[PBEsol0] As1 Ga7 P3 Sb3 (Cm): theoretical largest eigenvalue gap in the neighborhood of the Fermi level = 0.645 eV, theoretical highest occupied to lowest unoccupied eigenvalue gap = 0.645 eV
[vdW-DF-C09] Ca1 Co1 La2 O6 (R-3), Zr substituting for La (ZrLa), 1 in 8 (remark: doubtful: it includes the strain energy of another functional's geometry): ΔE_sub = 0.03 eV
[r²SCAN] LaRu2SiAs (I4mm), neutral Ru vacancy, 25-atom cell: DOS within ~0.4 eV of EF = 0.468 states/eV per atom
[GGA-PBEsol] Mo1 Ta2 (I4/mmm): E_f = -0.15 eV/atom
[BEEF-vdW] Cd3Hg2Se4Te (P1), Ag substituting for Hg (next to 2 Se and 2 Te), 1 in 6: ΔE_sub = 0.44 eV
[GGA-PBEsol] Mn1 Pd8 (I4/mmm), neutral Pd vacancy (VPd) (next to 2 Mn and 10 Pd), 27-atom cell: average outward movement of the atoms coordinating the defect site = -0.038 angstrom, maximum host-atom displacement = 0.064 angstrom
[GGA-PBEsol] Ca4AuAg2 (R-3m), neutral Ca vacancy (5-fold site), 28-atom cell: DOS within ~0.4 eV of EF = 0.672 states/eV per atom
[r²SCAN] NbIr3 (Pm-3m), Co substituting for Ir, 8.33% Co: lattice constant a = 3.880 angstrom, mean dopant–neighbour distance over the 12 closest atoms = 2.715 angstrom, relative change in mean atomic volume = -1.459 %